As measured, NTa (phase not stated) has a formation enthalpy of -58.2 kcal/mol (298 K).
Task: estimate the PET-OMAD-S (machine-learned potential) result for θ-NTa [P-6m2, no. 187].
Answer: ΔH_f -1.36 eV atom⁻¹

Task: estimate the DFT-PBEsol result for C6Ge2PbSi3 [P31m, no. 157].
Answer: ΔH_f 0.31 eV atom⁻¹

Q: What does PET-OMAD-S (machine-learned potential) give for WMoN2 [P-3m1]?
A: The ΔH_f is -0.51 eV atom⁻¹.

Task: estimate the PBE+D3 result for ZnAl intermetallic [R-3m, no. 166] (remark: doubtful: it includes the strain energy of another functional's geometry).
Answer: ΔH_f -0.02 eV atom⁻¹